Calculated properties

SrV2Bi2O7 [R32] / PBE+U / volume per atom: 18.9 A^3/atom
Ba2ZrTiO6 [P4/mmm] / PBE / volume per atom: 14.1 A^3/atom
SnSi3CGe3 [Pm], +1% biaxial strain in the (001) plane / r2SCAN / volume per atom: 20.2 A^3/atom
cubic perovskite YAlO3 [Pm-3m] / MS2 (remark: doubtful: it includes the strain energy of another functional's geometry) / enthalpy of formation: -3.31 eV/atom; vs lab value: YAlO3 (perovskite, Pnma): formation enthalpy = -1813.4 kJ/mol (298 K)
BaZrAl4Ge4 [P2/m] / PET-OMAD-S (machine-learned potential) / volume per atom: 21.2 A^3/atom
Bi2AuAlSe5 [P3m1], on the lattice of Y2AuAlSe5 / rev-vdW-DF2 / average nearest-neighbor distance ⟨dNN⟩: 2.767 Å / average nearest-neighbor distance at the 6-coordinate Bi site: 2.973 Å
α-quartz SiO2, +2% biaxial strain in the (0001) plane, other dimensions held / PBEsol+D3(BJ) / strain energy: 2.627 meV per atom / mean in-plane stress (negative in compression): 1.642 GPa
Pb2ZrTiO6 [Amm2] / LDA+U / electron band mass: 0.35 m0